r²SCAN run on Pt (Fm-3m), in shear on (110) along [1-10], other stresses relaxed (remark: a lower, probably false magnetic state was set aside) finished: strain along the plane normal under 1.4% shear = 0.0 %, strain along the plane normal under 3.5% shear = -0.1 %
RPBE on r²SCAN geometries run on added P atom in a-Ti35Al15N50, relaxed from the largest voids, mean over sites (remark: the same calculation in r2SCAN missed its lab check; a learned potential made the glass; other atoms move most in some hops; some hops don't start from their lowest state; single hops understate the barrier to diffusion) finished: minimum single-hop barrier = 1.37 eV, insertion energy at the transition state of the easiest hop, with respect to bulk P = 1.50 eV
r²SCAN run on amorphous indium gallium zinc oxide with an atomic ratio of In:Ga:Zn = 2:1:1, In atom (with a share of the trapped electrons; neighbours O at 2.11, 2.16, 2.27 and 2.48 Å; nearest metal In at 2.82 Å; 3.01 Å from the defect) at an O vacancy (charge 0; the missing O was bonded to 2 In, 1 Ga and 1 Zn; nearest metals Ga at 2.2 Å, Zn at 2.2 Å, In at 2.3 Å, In at 2.6 Å and In at 3.0 Å) (remark: not checked against measurements; a learned potential made the glass; includes a lasting rearrangement of the glass; with the core hole its sign may differ) finished: initial-state chemical shift of the In 1s binding energy from its mean in the defect-free film = 0.27 eV, In 1s BE shift (initial state only, same atom, defective minus pristine) = 0.08 eV
HSE06 on r²SCAN geometries run on In2O3 in the amorphous phase, In atom (bonded to 7 O; 2.40 Å from the defect) at interstitial H (charge +1; as a hydroxyl; nearest metals In at 2.4 Å, In at 2.4 Å, In at 2.5 Å, In at 2.7 Å and In at 3.5 Å) (remark: such values missed their lab check, which had only other elements; a learned potential made the glass; the structure isn't a minimum in HSE06) finished: C_Q(¹¹⁵In) = -134 MHz
RPBE//r²SCAN+rVV10 run on low-cristobalite SiO2(101) with 4.9 single silanol groups per square nanometre, reaction O-ZnMe* + O3 → O-Zn(OOOMe)* (oxidant's insertion; following O-H* + ZnMe2 → O-ZnMe* + CH4; the grafted Zn is bonded to one O of the surface), 1.63 nm² cell (remark: not checked against measurements) finished: reaction energy relative to the separated reactants = -1.62 eV
PBEsol on HSE06 geometries run on A-La2O3, N incorporated on the O sublattice complexed with Si incorporated on the La sublattice, charge +3, spin 1/2, on the O site with 4 La at a mean 2.39 Å, about C1 symmetry, nucleus: La with 7 O at 2.30 to 2.86 Å, 3.63 Å from the atom with the most spin finished: net spin within the atom's Voronoi cell = 0.006 electrons
GGA-PBEsol run on clean Rh(111) surface, band of the Al-C stretch of CH3 bonded to Al (mixed with the rock of CH3 bonded to Al; one mode per cell) at the reacting site before the step Cl* + AlMe2* → AlMe2Cl (earlier: AlMe2Cl monomer dissociates at its bond to Cl), 1.0 nm² cell (remark: not checked against measurements) finished: infrared intensity I⊥ (per cell, field perpendicular to the surface plane) = 26 km/mol
HSE run on zircon-type ZrSiO4, F incorporated on the O sublattice complexed with H in an interstitial position, charge -1, spin 1/2, about C1 symmetry, nucleus: H with 1 Si at 1.46 Å, part of the defect, 2.7 Å from the atom with the most spin finished: A_iso(¹H) = -8.11 MHz, T(¹H) (A∥ = A_iso + 2T) = 6.25 MHz, net spin within the atom's Voronoi cell = 0.048 electrons, net s-electron spin within the atom's projector augmented-wave sphere = -0.002 electrons, spin-up minus spin-down p occupation in the atom's PAW sphere = 0.001 electrons